| formula | symmetry | case | method | remark | result |
|---|---|---|---|---|---|
| a-InGaZnO (In:Ga:Zn = 2:1:2) | - | O atom (neighbours Zn at 1.91 Å (which has 4 O), Zn at 2.08 Å (4 O), In at 2.09 Å (5 O), In at 2.22 Å (5 O)), undefected host, quenched structure no. 3, broadening width 1 eV, energies corrected to reproduce the experimental peak in ZnO | r2SCAN with a full core hole | such values missed their lab check; a learned potential made the glass | O K-edge absorption threshold (taken at a cross-section of 0.25 Mb) 531.82 eV; centre of gravity of the oxygen K-edge X-ray absorption spectrum over 528–548 eV 538.74 eV; O K-edge XAS peak position (1st of 3 peaks) 534.2 eV; E_peak (O K-edge XAS, 2nd of 3 peaks) 537.5 eV; O K-edge absorption peak energy (3rd of 3 peaks) 542.5 eV |
| bare rutile SnO2(110) | - | reaction Sn(HCOO)4* + 4 H* (on O) → Sn vacancy holding 4 H + Sn(HCOO)4(g) at a top Sn atom (originally bonded to 5 O), 1.29 nm² cell | RPBE//r2SCAN+rVV10 | not checked against measurements; a state may be metastable; sensitive to the slab's thickness; the last uptake includes an O atom's return to its site | E_des(etch product) 0.40 eV |
| Al(N(CH3)3)* → Al* + N(CH3)3* on Al-terminated Al3Ti(110) | - | - | harmonic transition-state theory on optB88-vdW//rev-vdW-DF2 | the same calculation in rev-vdW-DF2 missed its lab check on barriers | log10 k_fwd (s⁻¹) at 200 °C 8.7; log10 k_fwd (s⁻¹) at 300 °C 9.6; log10 k_fwd (s⁻¹) at 400 °C 10.2; log10(k_rev/s⁻¹) at 300 °C, per site at unit coverages 7.9 |
| N on O's site in amorphous In-Ga oxide (In:Ga = 1:1) | - | at an O site originally bonded to Ga at 1.90 Å, Ga at 1.92 Å, In at 2.24 Å | DD-PBE0 | a learned potential made the glass; not checked against measurements, and a related check on crystals missed; a single hole may be bound too weakly; one site in one model; may include the glass's own relaxation | transition level ε(1−/0) measured down from the CBM 1.27 eV; transition level ε(1−/0) measured from the VBM 2.30 eV |
| a shorted capacitor of wurtzite Al0.75Y0.25N (0001) between Cu(111) electrodes | - | 8 cation planes thick, ordered alloy with zigzag chains of the rarer cation, fcc Cu strained to fit the film, abrupt single-domain model, at the interface that the polarization points toward | r2SCAN+rVV10 | not checked against measurements | interfacial separation (outermost film cations to first electrode plane) 2.39 Å; buckling of the first electrode layer 0.51 Å; Bader charge per unit area of the electrode half nearer the interface -4.51 e/nm²; average Bader charge of the film's outermost N atoms -2.27 e; furthest extent of the film's nitrogen beyond its last cation layer towards the electrode -0.31 Å |
| surface reaction cyclo[C(CHCH2)CHCHCHCH](ads) → cyclo[C(CHCH)CHCHCHCH](ads) + H(ads) on Rh(111) | - | - | harmonic transition-state theory on r2SCAN+rVV10//rev-vdW-DF2 | the same calculation in rev-vdW-DF2 missed its lab check on barriers; the slab's lower magnetic state isn't used | log10 k_fwd (s⁻¹) at 200 °C 9.0; log10 k_fwd (s⁻¹) at 300 °C 9.7; log10 k_fwd (s⁻¹) at 400 °C 10.2; log10(k_rev/s⁻¹) at 300 °C, per site at unit coverages 7.9 |
| gas-phase protolysis Ir(EtCp)(cod) + HI → Ir(cod)I + EtCpH | - | EtCpH: 1-ethylcyclopentadiene, cod: 1,5-cyclooctadiene | transition-state theory with Eckart tunneling on ωB97M-V//ωB97X-D3(BJ) | this method missed its lab check on rates | log10 per-collision reaction probability (HPL, 100 °C) -14.2; log10 per-collision reaction probability (HPL, 200 °C) -12.2; log10 per-collision reaction probability (HPL, 300 °C) -10.9; log10 per-collision reaction probability (HPL, 400 °C) -9.9 |
| amorphous Si2N2O substrate exposing 1.7 NH2, 3.4 OH and 3.4 NH sites per square nanometer | - | methylsilane adsorbed, A = 1.18 nm², P = 10 Pa | transition-state theory on ωB97M-V//r2SCAN+rVV10 | not checked against measurements; one patch of a glass that a learned potential made; the slab has a lower form | common logarithm of the fraction of sites occupied by the intact molecule at equilibrium at 250 °C, disregarding reactions -7.3 |
| amorphous SiO2 with a surface OH density of 4.1 nm⁻² | - | surface O atom (bonded to Si, and to Al of the adsorbate; 0.6 Å below the adsorbate-free surface's top heavy atom; one of 2 alike) beside the adsorbed product of the step O-H* + O-AlMeCl* → (O)2AlCl* + CH4 (earlier: AlMe2Cl monomer binds at O-H and loses Me as CH4), 0.69 nm⁻² coverage | HSE06 ΔSCF on r2SCAN+rVV10 geometries | its lab check passed, but had no case like this; one small patch, and a learned potential made the glass; the surface is metastable, as it has a lower form; the product may have lower forms | binding energy E_b of the oxygen 1s level with respect to the vacuum level of the surface without adsorbates (calibrated to one measured line) 537.09 eV; oxygen 1s core-electron binding energy shift (ΔCEBE) from the same level in the substrate -1.08 eV |
| TiIrSi | Pnma | r2SCAN structure, axes b < a < c | r2SCAN + Boltzmann transport with a constant mean free path | this method missed its lab check; a component's sign depends on the scattering that is assumed; the bands' parts of the mean Hall coefficient nearly cancel, so unequal scattering could change even its sign | ordinary low-field Hall coefficient R_H for B ∥ a at 295 K (negative for electrons) -1.47 ×10⁻¹⁰ m³/C; ordinary Hall coefficient for B ∥ b and ω_cτ ≪ 1 at 295 K (R_H < 0 for electrons) 0.640 ×10⁻¹⁰ m³/C; normal Hall coefficient at 295 K in a weak magnetic field parallel to c (negative for n-type conduction) -0.408 ×10⁻¹⁰ m³/C; orientation-averaged normal Hall coefficient at 295 K (low field, negative for n-type conduction) -0.414 ×10⁻¹⁰ m³/C |
| aqueous conversion of [Cu(CN)(H2O)4]⁺ (square pyramidal, doublet, ligand bound by 1 C) to [Cu(CN)(H2O)3]⁺ (square planar, doublet, ligand bound by 1 C) | - | balanced by liquid water; ligand, in any protonation state: cyanide | LC-ωPBE-D3(BJ)/SMD//B3LYP-D4 with no outer waters | not checked against measurements | ΔG⦵ at 25 °C 12.2 kJ/mol |
| aqueous cleavage of the Si-H bond of Si(SiH3)(NH2)(OH)-H (a cluster model of silicon with nitrogen) by HF2⁻ | - | associative pathway, 3 additional explicit waters, etchant concentration 1 mol/L | LC-ωPBE-D3(BJ)/SMD//B3LYP-D4 | this method missed its lab check; probably overstates the barrier, as another protonated group would leave first | overall free-energy barrier ΔG‡ (25 °C, largest climb from the reactants or any earlier minimum) 74.7 kJ/mol; log10 of the per-bond transition state theory rate in s⁻¹ at 25 °C in 1 M etchant -0.3 |